Hg4Sn2S5Te (P3m1), at 1 GPa
functional: LDA
V/N: 22 Å³ per atom